At the r2SCAN ΔSCF on r2SCAN+rVV10 geometries level, a Hf atom (bonded to 4 Br, and to O of the surface) of intact adsorbed HfBr4 on silylated SiO2 (α-cristobalite, (101) face) with 2.4 –OSi(CH₃)₃ and 2.4 residual OH per nm² (at a coverage of 0.61/nm²) (remark: its lab check passed, but had no case like this; one of several forms of this termination; its calibration, in a metal, may not carry over; less sure for a transition metal in a compound) shows a core-level Hf 4f7/2 binding energy (from the vacuum level of the adsorbate-free surface, calibrated to one measured line) of 22.46 eV. According to r2SCAN ΔSCF on r2SCAN+rVV10 geometries, a surface Hf atom (bonded to 6 O, and to O of the adsorbate; 1.5 Å below the adsorbate-free surface's top heavy atom) beside intact adsorbed Hf(MeCp)2Me(OMe) on hydroxylated monoclinic HfO2(-111), with 2.3 terminal OH and 2.3 bridging OH per nm² (coverage 0.76 per nm²) (remark: its lab check passed, but had no case like this; its calibration, in a metal, may not carry over; less sure for a transition metal in a compound) has a core-level Hf 4f7/2 binding energy (from the vacuum level of the adsorbate-free surface, calibrated to one measured line) of 21.42 eV. According to PBEsol ΔSCF on r2SCAN+rVV10 geometries, a Hf atom (in C9H24HfN3; bonded to 3 N, and to 3 O of the surface) of the adsorbed product of the step O-H* + Hf(NEtMe)4 → O-Hf(NEtMe)3* + HNEtMe on hydroxylated α-Al2O3(0001), with 15.3 bridging OH per nm² (coverage 0.73 per nm²) (remark: its lab check passed, but had no case like this; its calibration, in a metal, may not carry over; the product may have lower forms; less sure for a transition metal in a compound) has a core-level Hf 4f7/2 binding energy (from the vacuum level of the adsorbate-free surface, calibrated to one measured line) of 18.83 eV. At the HSE06 ΔSCF on r2SCAN+rVV10 geometries level, a Hf atom (in Cl3Hf; bonded to 3 Cl, and to Si of the surface) of the adsorbed product of the step Si-H* + HfCl4 → Si-HfCl3* + HCl on (0001) face of SiC (4H polytype) in which every outermost silicon atom carries one hydrogen atom (at a coverage of 1.02/nm²) (remark: its lab check passed, but had no case like this; its calibration, in a metal, may not carry over; the product may have lower forms; less sure for a transition metal in a compound) shows a core-level Hf 4f7/2 binding energy (from the vacuum level of the adsorbate-free surface, calibrated to one measured line) of 22.26 eV.